Within ωB97M-V/SMD//B3LYP-D4, the aqueous cleavage of the Hf-O bond of Hf(OH)3-OZr(OH)3 (a cluster model of doped or mixed HfO2) by HF (explicit solvation by 3 further H2O, 1 mol dm⁻³ etchant, mechanism in which the metal first coordinates the new ligand) (remark: this method missed its lab check; the metal has fewer neighbors than in many solids, so may react far more easily than its film; the metal may hold too few waters; ωB97M-V's barriers on metals are below measured ones; forms with a further bridge, which can be much lower, were left out) is found to have a gas-phase electronic term ΔE‡_gas of the Gibbs energy of activation at 25 °C of 64.3 kJ/mol, an implicit solvation term in ΔG‡ (25 °C) of 9.5 kJ/mol, a contribution of the zero-point energy change to the free energy of activation at 25 °C of 1.2 kJ/mol, a thermal contribution to the activation enthalpy (excluding zero-point energy) at 25 °C of -4.7 kJ/mol and a −TΔS contribution to ΔG‡ at 25 °C of 8.2 kJ/mol. the aqueous cleavage of the Si-N bond of Si(NH2)2(OH)-NH2 (a cluster model of silicon nitride) by HF2⁻ (3 further explicit waters, etchant at 1 mol/L, associative path) was studied in ωB97M-V/SMD//B3LYP-D4 (remark: this method missed its lab check; ωB97M-V's Si-N barriers are far below those from measured etch rates), where its gas-phase electronic term ΔE‡_gas of the Gibbs energy of activation at 25 °C equals -46.0 kJ/mol, its implicit solvation term in ΔG‡ (25 °C) equals 10.1 kJ/mol, its contribution of the zero-point energy change to the free energy of activation at 25 °C equals 19.8 kJ/mol, its thermal contribution to the activation enthalpy (excluding zero-point energy) at 25 °C equals 0.1 kJ/mol and its −TΔS contribution to ΔG‡ at 25 °C equals 49.8 kJ/mol.